Calculated properties

formula	space group	case	method	remark	ionization potential (IP) [eV]
In2BaO4(100) surface	P21/c	top layer O, then BaIn, from the bulk band edges	HSE06	-	6.08
BiMnBaF(101) surface	P4/nmm	top layer Ba, then MnF, from the bulk band edges	r2SCAN+rVV10	-	2.70
Cu2O5S(001) surface	C2/m	top layer O, then S, from the bulk band edges	r2SCAN	-	8.30
melilite-type Be2Dy2GeO7(101) surface	-	top layer BeO (out of BeO2), then O (out of BeO2) and DyO, from the bulk band edges	HSE06	4f levels left out	8.25
WCaF5(11-2) surface	C2/c	top layer 2 F, then F, from the bulk band edges	HSE06	-	5.40
Sr6YGa(BO3)6	R-3	(3-2-12) surface, ending in O over O and 2 O, from the bulk band edges	HSE06	-	7.27
NbLi7O6(11-23) surface	R3	top layer Li, then 2 Li, from the bulk band edges	r2SCAN	-	5.05
NbV3O10	P-4m2	(001) surface, ending in 2 O over 3 O, from the bulk band edges	r2SCAN+rVV10	-	7.70
CuPO3F	P-1	(111) surface, ending in OF over Cu, from the bulk band edges	HSE06	-	8.38
Ag2NiGaF7	Imma	(011) surface, ending in F over 2 F, Ni2Ga (out of AgNi2Ga) and 2 F, from the bulk band edges	r2SCAN+U	-	6.66
stannite SnMnCu2Se4(001) surface	I-42m	top layer a half-occupied layer of Cu, then 2 Se, pattern: 2 of 2 that end so, from the bulk band edges	r2SCAN	-	4.93
VTiMnSe2S2(001) surface	Cm	top layer Se, then V, from the bulk band edges	HSE06	-	6.17
GdY15O24	C2	(110) surface, ending in Y3O6 over Y, from the bulk band edges	r2SCAN	-	5.03
NaCl-type CsH(111) surface	-	top layer a half-occupied layer of Cs, then H, from the bulk band edges	r2SCAN+rVV10	-	1.94
ordered Hf0.5Ti0.5O2(110) surface	I41md	top layer 2 O, then HfTi, from the bulk band edges	r2SCAN	-	7.64
CrSiF6(10-1) surface	P-1	top layer F, then F and F, from the bulk band edges	r2SCAN+U	-	5.65